{"compound": "Sn4NbS6Se4", "space_group": "#156", "system": "Se-site Te (TeSe) (site 3 of 4), 1 in every 12 substituted", "method": "rVV10", "density of electronic states g(E) within roughly 0.4 eV on either side of the Fermi level [states/eV per atom]": 0.260}
{"compound": "Cu3AgCo3", "space_group": "#186", "method": "DFT (LDA)", "density of electronic states g(E) within roughly 0.4 eV on either side of the Fermi level [states/eV per atom]": 0.746, "spin polarization near EF [%]": -54.09, "highest spin magnetic moment among all atomic sites [μB]": 1.645}